Simulation summary

| crystal | system | method | remark | result |
|---|---|---|---|---|
| vapor-phase conversion of Mo(CO)5 into MoH(SiH3)(CO)5 via SiH4 oxidative addition | - | transition-state theory with Eckart tunneling on CCSD(T)//ωB97X-D3(BJ) | the same calculation in ωB97M-V missed its lab check on rates; a far lower saddle may exist; may be far slower at low pressure; its basis overbinds saddles with such heavy atoms, so the barrier is probably too low | log10 of the bimolecular rate constant in cm³/(molecule·s) at 100 °C (high-pressure limit) -16.9; log10 of the bimolecular rate constant in cm³/(molecule·s) at 200 °C (high-pressure limit) -16.0; log10 of the bimolecular rate constant in cm³/(molecule·s) at 300 °C (high-pressure limit) -15.4; log10 of the bimolecular rate constant in cm³/(molecule·s) at 400 °C (high-pressure limit) -14.9 |
| gas-phase protolysis MoH2Cp2 + HCOOH → MoH(HCOO)Cp2 + H2 | - | transition-state theory with Eckart tunneling on PBE0-D3(BJ)//ωB97X-D3(BJ) | the same calculation in ωB97M-V missed its lab check on rates | log10 of the bimolecular rate constant in cm³/(molecule·s) at 100 °C (high-pressure limit) -33.8; log10 of the bimolecular rate constant in cm³/(molecule·s) at 200 °C (high-pressure limit) -29.6; log10 of the bimolecular rate constant in cm³/(molecule·s) at 300 °C (high-pressure limit) -26.8; log10 of the bimolecular rate constant in cm³/(molecule·s) at 400 °C (high-pressure limit) -24.8 |
| protonolysis reaction Ni(CH2CHCH2)2(g) + HCOOH(g) → Ni(CH2CHCH2)(HCOO)(g) + CH3CHCH2(g) | - | transition-state theory with Eckart tunneling on r2SCAN-D4//ωB97X-D3(BJ) | the same calculation in ωB97M-V missed its lab check on rates | log10 of the bimolecular rate constant in cm³/(molecule·s) at 100 °C (high-pressure limit) -15.1; log10 of the bimolecular rate constant in cm³/(molecule·s) at 200 °C (high-pressure limit) -15.0; log10 of the bimolecular rate constant in cm³/(molecule·s) at 300 °C (high-pressure limit) -14.9; log10 of the bimolecular rate constant in cm³/(molecule·s) at 400 °C (high-pressure limit) -14.8 |
| vapor-phase ligand metathesis of VCl4 with Al(CH3)3 giving V(CH3)Cl3 and Al(CH3)2Cl | - | transition-state theory with Eckart tunneling on PW6B95-D3(BJ)//ωB97X-D3(BJ) | not checked against measurements; part of the path wasn't followed, so the barrier may be higher; overstated, as the saddle lies below the reactants | log10 of the bimolecular rate constant in cm³/(molecule·s) at 100 °C (high-pressure limit) -12.4; log10 of the bimolecular rate constant in cm³/(molecule·s) at 200 °C (high-pressure limit) -13.0; log10 of the bimolecular rate constant in cm³/(molecule·s) at 300 °C (high-pressure limit) -13.2; log10 of the bimolecular rate constant in cm³/(molecule·s) at 400 °C (high-pressure limit) -13.4 |
| gas-phase protolysis Ir(C2H4)2Cp + N2H4 → Ir(NH2NH)(C2H4)2 + CpH | - | transition-state theory with Eckart tunneling on PBE0-D3(BJ)//ωB97X-D3(BJ) | the same calculation in ωB97M-V missed its lab check on rates | log10 of the bimolecular rate constant in cm³/(molecule·s) at 100 °C (high-pressure limit) -34.3; log10 of the bimolecular rate constant in cm³/(molecule·s) at 200 °C (high-pressure limit) -30.2; log10 of the bimolecular rate constant in cm³/(molecule·s) at 300 °C (high-pressure limit) -27.5; log10 of the bimolecular rate constant in cm³/(molecule·s) at 400 °C (high-pressure limit) -25.6 |
| reaction of TiI4 with SiH2Cl2 to form Ti(SiHCl2)I3 and HI in the gas phase | - | transition-state theory with Eckart tunneling on r2SCAN-D4//ωB97X-D3(BJ) | not checked against measurements | log10 of the bimolecular rate constant in cm³/(molecule·s) at 100 °C (high-pressure limit) -41.5; log10 of the bimolecular rate constant in cm³/(molecule·s) at 200 °C (high-pressure limit) -35.6; log10 of the bimolecular rate constant in cm³/(molecule·s) at 300 °C (high-pressure limit) -31.8; log10 of the bimolecular rate constant in cm³/(molecule·s) at 400 °C (high-pressure limit) -29.0 |
| vapor-phase ligand metathesis of SiBr4 with Al(CH3)3 giving SiBr3CH3 and Al(CH3)2Br | - | transition-state theory with Eckart tunneling on PBE0-D3(BJ)//ωB97X-D3(BJ) | not checked against measurements | log10 of the bimolecular rate constant in cm³/(molecule·s) at 100 °C (high-pressure limit) -25.0; log10 of the bimolecular rate constant in cm³/(molecule·s) at 200 °C (high-pressure limit) -22.9; log10 of the bimolecular rate constant in cm³/(molecule·s) at 300 °C (high-pressure limit) -21.4; log10 of the bimolecular rate constant in cm³/(molecule·s) at 400 °C (high-pressure limit) -20.4 |
| gas-phase reaction HCl + cyclo[CH2SiH2CH2SiH2] → CH3SiH2CH2SiH2Cl | second reactant: a molecular model of a carbosilane ring of two Si; surface modeled: a low-k organosilicate | transition-state theory with Eckart tunneling on PW6B95-D3(BJ)//ωB97X-D3(BJ) | not checked against measurements | log10 of the bimolecular rate constant in cm³/(molecule·s) at 100 °C (high-pressure limit) -28.0; log10 of the bimolecular rate constant in cm³/(molecule·s) at 200 °C (high-pressure limit) -24.7; log10 of the bimolecular rate constant in cm³/(molecule·s) at 300 °C (high-pressure limit) -22.6; log10 of the bimolecular rate constant in cm³/(molecule·s) at 400 °C (high-pressure limit) -21.0 |
| protonolysis reaction TiBr4(g) + CH3OH(g) → Ti(CH3O)Br3(g) + HBr(g) | - | transition-state theory with Eckart tunneling on CCSD(T)//ωB97X-D3(BJ) | the same calculation in ωB97M-V missed its lab check on rates; its basis overbinds saddles with such heavy atoms, so the barrier is probably too low | log10 of the bimolecular rate constant in cm³/(molecule·s) at 100 °C (high-pressure limit) -17.2; log10 of the bimolecular rate constant in cm³/(molecule·s) at 200 °C (high-pressure limit) -16.4; log10 of the bimolecular rate constant in cm³/(molecule·s) at 300 °C (high-pressure limit) -15.9; log10 of the bimolecular rate constant in cm³/(molecule·s) at 400 °C (high-pressure limit) -15.5 |
| gas-phase ligand exchange Rh(cod)Cp + Al(CH3)3 → Rh(CH3)(cod) + Al(CH3)2Cp | cod: 1,5-cyclooctadiene | transition-state theory with Eckart tunneling on PW6B95-D3(BJ)//ωB97X-D3(BJ) | not checked against measurements | log10 of the bimolecular rate constant in cm³/(molecule·s) at 100 °C (high-pressure limit) -28.4; log10 of the bimolecular rate constant in cm³/(molecule·s) at 200 °C (high-pressure limit) -24.1; log10 of the bimolecular rate constant in cm³/(molecule·s) at 300 °C (high-pressure limit) -21.6; log10 of the bimolecular rate constant in cm³/(molecule·s) at 400 °C (high-pressure limit) -20.5 |
| vapor-phase ligand metathesis of SiHCl3 with SiH2I2 giving SiHCl2I and SiH2ClI | - | transition-state theory with Eckart tunneling on r2SCAN-D4//ωB97X-D3(BJ) | not checked against measurements | log10 of the bimolecular rate constant in cm³/(molecule·s) at 100 °C (high-pressure limit) -37.6; log10 of the bimolecular rate constant in cm³/(molecule·s) at 200 °C (high-pressure limit) -32.8; log10 of the bimolecular rate constant in cm³/(molecule·s) at 300 °C (high-pressure limit) -29.7; log10 of the bimolecular rate constant in cm³/(molecule·s) at 400 °C (high-pressure limit) -27.4 |
| bimolecular gas-phase addition step H2 + MoO2F2 → MoH(O)(OH)F2 | - | transition-state theory with Eckart tunneling on PBE0-D3(BJ)//ωB97X-D3(BJ) | not checked against measurements; may be far slower at low pressure | log10 of the bimolecular rate constant in cm³/(molecule·s) at 100 °C (high-pressure limit) -31.7; log10 of the bimolecular rate constant in cm³/(molecule·s) at 200 °C (high-pressure limit) -27.8; log10 of the bimolecular rate constant in cm³/(molecule·s) at 300 °C (high-pressure limit) -25.1; log10 of the bimolecular rate constant in cm³/(molecule·s) at 400 °C (high-pressure limit) -23.1 |
| gas-phase reaction Si(CH3)3(OCH3) + SiF(OH)(OSiH3)2 → Si(CH3)3(OSiF(OSiH3)2) + CH3OH | second reactant: a molecular model of a silanol beside a fluoride; surface modeled: silica | transition-state theory with Eckart tunneling on PW6B95-D3(BJ)//ωB97X-D3(BJ) | not checked against measurements | log10 of the bimolecular rate constant in cm³/(molecule·s) at 100 °C (high-pressure limit) -30.1; log10 of the bimolecular rate constant in cm³/(molecule·s) at 200 °C (high-pressure limit) -27.5; log10 of the bimolecular rate constant in cm³/(molecule·s) at 300 °C (high-pressure limit) -25.7; log10 of the bimolecular rate constant in cm³/(molecule·s) at 400 °C (high-pressure limit) -24.5 |
| the gas-phase silylation Mo(CH2CHCH2)Cp(CO)2 + SiH4 → Mo(CH2CHCH2)(SiH3)(CO)2 + CpH | - | transition-state theory with Eckart tunneling on PW6B95-D3(BJ)//ωB97X-D3(BJ) | not checked against measurements | log10 of the bimolecular rate constant in cm³/(molecule·s) at 100 °C (high-pressure limit) -45.7; log10 of the bimolecular rate constant in cm³/(molecule·s) at 200 °C (high-pressure limit) -38.8; log10 of the bimolecular rate constant in cm³/(molecule·s) at 300 °C (high-pressure limit) -34.2; log10 of the bimolecular rate constant in cm³/(molecule·s) at 400 °C (high-pressure limit) -31.0 |
| reaction of SiH3I with SiH4 to form Si2H6 and HI in the gas phase | - | transition-state theory with Eckart tunneling on PBE0-D3(BJ)//ωB97X-D3(BJ) | not checked against measurements | log10 of the bimolecular rate constant in cm³/(molecule·s) at 100 °C (high-pressure limit) -39.1; log10 of the bimolecular rate constant in cm³/(molecule·s) at 200 °C (high-pressure limit) -33.4; log10 of the bimolecular rate constant in cm³/(molecule·s) at 300 °C (high-pressure limit) -29.6; log10 of the bimolecular rate constant in cm³/(molecule·s) at 400 °C (high-pressure limit) -26.9 |
| gas-phase protolysis Ir(acac)3 + HCl → Ir(acac)2Cl + Hacac | Hacac: acetylacetone (enol), acac: acetylacetonate | transition-state theory with Eckart tunneling on ωB97M-V//ωB97X-D3(BJ) | this method missed its lab check on rates | log10 of the bimolecular rate constant in cm³/(molecule·s) at 100 °C (high-pressure limit) -28.7; log10 of the bimolecular rate constant in cm³/(molecule·s) at 200 °C (high-pressure limit) -25.4; log10 of the bimolecular rate constant in cm³/(molecule·s) at 300 °C (high-pressure limit) -23.2; log10 of the bimolecular rate constant in cm³/(molecule·s) at 400 °C (high-pressure limit) -21.6 |
| vapor-phase ligand metathesis of Ni(CH2CHCH2)2 with Si2H6 giving NiH(CH2CHCH2) and CH2CHCH2SiH2SiH3 | - | transition-state theory with Eckart tunneling on PW6B95-D3(BJ)//ωB97X-D3(BJ) | not checked against measurements | log10 of the bimolecular rate constant in cm³/(molecule·s) at 100 °C (high-pressure limit) -27.0; log10 of the bimolecular rate constant in cm³/(molecule·s) at 200 °C (high-pressure limit) -22.9; log10 of the bimolecular rate constant in cm³/(molecule·s) at 300 °C (high-pressure limit) -21.0; log10 of the bimolecular rate constant in cm³/(molecule·s) at 400 °C (high-pressure limit) -20.0 |
| the gas-phase ligand exchange MoO2Cl2 + Al(N(CH3)2)3 → MoO2(N(CH3)2)Cl + Al(N(CH3)2)2Cl | - | transition-state theory with Eckart tunneling on ωB97M-V//ωB97X-D3(BJ) | not checked against measurements; overstated, as the saddle lies below the reactants; the pair may be trapped as a complex | log10 of the bimolecular rate constant in cm³/(molecule·s) at 100 °C (high-pressure limit) -9.7; log10 of the bimolecular rate constant in cm³/(molecule·s) at 200 °C (high-pressure limit) -10.6; log10 of the bimolecular rate constant in cm³/(molecule·s) at 300 °C (high-pressure limit) -11.6; log10 of the bimolecular rate constant in cm³/(molecule·s) at 400 °C (high-pressure limit) -12.3 |
| vapor-phase conversion of CuCl into CuH2Cl via H2 oxidative addition | - | transition-state theory with Eckart tunneling on r2SCAN-D4//ωB97X-D3(BJ) | the same calculation in ωB97M-V missed its lab check on rates; needs a change of spin, so may be far slower; may be far slower at low pressure; a path in another spin may be far faster | log10 k (k in cm³ molecule⁻¹ s⁻¹, 100 °C, triplet path, high-pressure limit) -45.2; log10 k (k in cm³ molecule⁻¹ s⁻¹, 200 °C, triplet path, high-pressure limit) -37.8; log10 k (k in cm³ molecule⁻¹ s⁻¹, 300 °C, triplet path, high-pressure limit) -33.0; log10 k (k in cm³ molecule⁻¹ s⁻¹, 400 °C, triplet path, high-pressure limit) -29.5 |
| gas-phase insertion pathway from SiBr4 + SiH2 to SiH2BrSiBr3 | - | transition-state theory with Eckart tunneling on CCSD(T)//ωB97X-D3(BJ) | the same calculation in ωB97M-V missed its lab check on rates; overstated, as the saddle lies below the reactants; may be far slower at low pressure; its basis overbinds saddles with such heavy atoms, so the barrier is probably too low | log10 of the bimolecular rate constant in cm³/(molecule·s) at 100 °C (high-pressure limit) -12.9; log10 of the bimolecular rate constant in cm³/(molecule·s) at 200 °C (high-pressure limit) -13.0; log10 of the bimolecular rate constant in cm³/(molecule·s) at 300 °C (high-pressure limit) -13.1; log10 of the bimolecular rate constant in cm³/(molecule·s) at 400 °C (high-pressure limit) -13.1 |
| reaction of InCl3 with SiH4 to form In(SiH3)Cl2 and HCl in the gas phase | - | transition-state theory with Eckart tunneling on PBE0-D3(BJ)//ωB97X-D3(BJ) | not checked against measurements | log10 of the bimolecular rate constant in cm³/(molecule·s) at 100 °C (high-pressure limit) -28.4; log10 of the bimolecular rate constant in cm³/(molecule·s) at 200 °C (high-pressure limit) -25.1; log10 of the bimolecular rate constant in cm³/(molecule·s) at 300 °C (high-pressure limit) -22.8; log10 of the bimolecular rate constant in cm³/(molecule·s) at 400 °C (high-pressure limit) -21.2 |
| the gas-phase abstraction SiH2Cl2 + CH3 → SiH2Cl + CH3Cl | - | transition-state theory with Eckart tunneling on PBE0-D3(BJ)//ωB97X-D3(BJ) | - | log10 of the bimolecular rate constant in cm³/(molecule·s) at 100 °C (high-pressure limit) -28.4; log10 of the bimolecular rate constant in cm³/(molecule·s) at 200 °C (high-pressure limit) -24.8; log10 of the bimolecular rate constant in cm³/(molecule·s) at 300 °C (high-pressure limit) -22.5; log10 of the bimolecular rate constant in cm³/(molecule·s) at 400 °C (high-pressure limit) -20.9 |
| gas-phase abstraction from Zn(CH3)2 by atomic hydrogen to form Zn(CH2)(CH3) and H2 | - | transition-state theory with Eckart tunneling on r2SCAN-D4//ωB97X-D3(BJ) | - | log10 of the bimolecular rate constant in cm³/(molecule·s) at 100 °C (high-pressure limit) -11.2; log10 of the bimolecular rate constant in cm³/(molecule·s) at 200 °C (high-pressure limit) -11.0; log10 of the bimolecular rate constant in cm³/(molecule·s) at 300 °C (high-pressure limit) -10.9; log10 of the bimolecular rate constant in cm³/(molecule·s) at 400 °C (high-pressure limit) -10.7 |
| gas-phase abstraction Cu(iPr-amd) + H → Cu(CH3CH(CH3)NC(CH3)NC(CH3)CH3) + H2 | iPr-amd: N,N'-diisopropylacetamidinate | transition-state theory with Eckart tunneling on r2SCAN-D4//ωB97X-D3(BJ) | not checked against measurements; in ωB97M-V at 300 °C it's limited by collisions, so only an upper bound; overstated, as the saddle lies below the reactants | log10 of the bimolecular rate constant in cm³/(molecule·s) at 100 °C (high-pressure limit) -8.7; log10 of the bimolecular rate constant in cm³/(molecule·s) at 200 °C (high-pressure limit) -8.6; log10 of the bimolecular rate constant in cm³/(molecule·s) at 300 °C (high-pressure limit) -8.6; log10 of the bimolecular rate constant in cm³/(molecule·s) at 400 °C (high-pressure limit) -8.5 |
| the gas-phase reaction Al(CH3CH(CH3)O)(CH3)2 + Si(OH)2(OSiH3)2 → Al(OSi(OH)(OSiH3)2)(CH3CH(CH3)O)(CH3) + CH4 | second reactant: a molecular model of a geminal silanol; surface modeled: silica | transition-state theory with Eckart tunneling on ωB97M-V//ωB97X-D3(BJ) | not checked against measurements; overstated, as the saddle lies below the reactants | log10 of the bimolecular rate constant in cm³/(molecule·s) at 100 °C (high-pressure limit) -13.1; log10 of the bimolecular rate constant in cm³/(molecule·s) at 200 °C (high-pressure limit) -14.2; log10 of the bimolecular rate constant in cm³/(molecule·s) at 300 °C (high-pressure limit) -14.9; log10 of the bimolecular rate constant in cm³/(molecule·s) at 400 °C (high-pressure limit) -15.3 |
| vapor-phase conversion of Ru(C6H6) into RuH(C6H6)(OH) via H2O oxidative addition | - | transition-state theory with Eckart tunneling on PW6B95-D3(BJ)//ωB97X-D3(BJ) (ωB97X-V for some structures) | the same calculation in ωB97M-V missed its lab check on rates; needs a change of spin, so may be far slower; may be far slower at low pressure | log10 of the singlet-channel high-pressure limiting rate coefficient in cm³ molecule⁻¹ s⁻¹ at 100 °C -17.1; log10 of the singlet-channel high-pressure limiting rate coefficient in cm³ molecule⁻¹ s⁻¹ at 200 °C -16.3; log10 of the singlet-channel high-pressure limiting rate coefficient in cm³ molecule⁻¹ s⁻¹ at 300 °C -15.7; log10 of the singlet-channel high-pressure limiting rate coefficient in cm³ molecule⁻¹ s⁻¹ at 400 °C -15.2 |
| the gas-phase insertion SiCl(CH3)3 + SiH2 → CH3SiH2SiCl(CH3)CH3 | - | transition-state theory with Eckart tunneling on PW6B95-D3(BJ)//ωB97X-D3(BJ) | the same calculation in ωB97M-V missed its lab check on rates; may be far slower at low pressure | log10 of the bimolecular rate constant in cm³/(molecule·s) at 100 °C (high-pressure limit) -17.0; log10 of the bimolecular rate constant in cm³/(molecule·s) at 200 °C (high-pressure limit) -16.4; log10 of the bimolecular rate constant in cm³/(molecule·s) at 300 °C (high-pressure limit) -16.0; log10 of the bimolecular rate constant in cm³/(molecule·s) at 400 °C (high-pressure limit) -15.7 |
| the gas-phase reaction Ru(tmm)(CO)2 + Si(OH)(NH2)3 → RuH(OSi(NH2)3)(tmm)(CO)2 | second reactant: a molecular model of a silanol on nitride; surface modeled: silicon nitride; tmm: trimethylenemethane | transition-state theory with Eckart tunneling on ωB97M-V//ωB97X-D3(BJ) | not checked against measurements; in ωB97M-V at 300 °C it's limited by the product's own Gibbs energy, so only an upper bound; the pair has a much lower bound form, so the molecule may stay on the site instead; the new group bends back onto the metal, which a surface may not allow; a species has a lower, rearranged form; needs a change of spin, so may be far slower; a species is a high-lying triplet, not what would really form | log10 of the singlet-channel high-pressure limiting rate coefficient in cm³ molecule⁻¹ s⁻¹ at 100 °C -29.7; log10 of the singlet-channel high-pressure limiting rate coefficient in cm³ molecule⁻¹ s⁻¹ at 200 °C -26.6; log10 of the singlet-channel high-pressure limiting rate coefficient in cm³ molecule⁻¹ s⁻¹ at 300 °C -24.6; log10 of the singlet-channel high-pressure limiting rate coefficient in cm³ molecule⁻¹ s⁻¹ at 400 °C -23.2 |
| gas-phase reaction RuO4 + Si(OOH)(OSiH3)3 → RuO3(OOSi(OSiH3)3)(OH) | second reactant: a molecular model of a hydroperoxide; surface modeled: silica | transition-state theory with Eckart tunneling on PBE0-D3(BJ)//ωB97X-D3(BJ) | not checked against measurements | log10 of the bimolecular rate constant in cm³/(molecule·s) at 100 °C (high-pressure limit) -27.7; log10 of the bimolecular rate constant in cm³/(molecule·s) at 200 °C (high-pressure limit) -25.2; log10 of the bimolecular rate constant in cm³/(molecule·s) at 300 °C (high-pressure limit) -23.5; log10 of the bimolecular rate constant in cm³/(molecule·s) at 400 °C (high-pressure limit) -22.3 |
| protonolysis reaction Ni(CH2CHCH2)2(g) + N2H4(g) → Ni(CH2CHCH2)(NH2NH)(g) + CH3CHCH2(g) | - | transition-state theory with Eckart tunneling on PBE0-D3(BJ)//ωB97X-D3(BJ) | the same calculation in ωB97M-V missed its lab check on rates | log10 of the bimolecular rate constant in cm³/(molecule·s) at 100 °C (high-pressure limit) -21.5; log10 of the bimolecular rate constant in cm³/(molecule·s) at 200 °C (high-pressure limit) -20.0; log10 of the bimolecular rate constant in cm³/(molecule·s) at 300 °C (high-pressure limit) -18.9; log10 of the bimolecular rate constant in cm³/(molecule·s) at 400 °C (high-pressure limit) -18.2 |
| the gas-phase reaction C6H5NH2 + Si(OH)(OSiH3)3 → H2O + Si(OSiH3)3(NHC6H5) | second reactant: a molecular model of a lone silanol; surface modeled: silica | transition-state theory with Eckart tunneling on PW6B95-D3(BJ)//ωB97X-D3(BJ) | not checked against measurements | log10 of the bimolecular rate constant in cm³/(molecule·s) at 100 °C (high-pressure limit) -33.8; log10 of the bimolecular rate constant in cm³/(molecule·s) at 200 °C (high-pressure limit) -30.5; log10 of the bimolecular rate constant in cm³/(molecule·s) at 300 °C (high-pressure limit) -28.2; log10 of the bimolecular rate constant in cm³/(molecule·s) at 400 °C (high-pressure limit) -26.6 |
| the gas-phase silylation Rh(hfac)(CO)2 + Si2H6 → Rh(SiH3)(CO)2 + SiH3OC(CF3)(CHC(CF3)(O)) | hfac: hexafluoroacetylacetonate | transition-state theory with Eckart tunneling on ωB97M-V//ωB97X-D3(BJ) | not checked against measurements | log10 of the bimolecular rate constant in cm³/(molecule·s) at 100 °C (high-pressure limit) -25.9; log10 of the bimolecular rate constant in cm³/(molecule·s) at 200 °C (high-pressure limit) -23.6; log10 of the bimolecular rate constant in cm³/(molecule·s) at 300 °C (high-pressure limit) -22.0; log10 of the bimolecular rate constant in cm³/(molecule·s) at 400 °C (high-pressure limit) -21.0 |